DFT results

Task: estimate the PET-OMat-S (machine-learned potential) result for BaSiN2 (space group I-42d) ((110) plane strained biaxially by +2.4%).
Answer: energy difference ΔE with respect to the unstrained lattice 7.227 meV atom⁻¹ and average in-plane stress (σxx + σyy)/2 (tensile > 0) 3.158 GPa

Task: estimate the optB88-vdW result for PdPtSe4 (space group P2_1/c) ((001) plane strained biaxially by +3%).
Answer: energy difference ΔE with respect to the unstrained lattice 11.37 meV atom⁻¹ and average in-plane stress (σxx + σyy)/2 (tensile > 0) 2.198 GPa

Q: What does rigid-ion Morse (force field) give for TiMg6O8 (space group Fm-3m) (uniaxial [001] strain of -1.5%)?
A: The energy difference ΔE with respect to the unstrained lattice is 1.318 meV atom⁻¹ and the σ (uniaxial, tension positive) is -2.775 GPa.

Q: What does DFT (LDA) give for RbCd4P2As (space group R-3m) (+1.5% biaxial strain in the (0001) plane)?
A: The energy difference ΔE with respect to the unstrained lattice is 3.383 meV atom⁻¹ and the average in-plane stress (σxx + σyy)/2 (tensile > 0) is 1.576 GPa.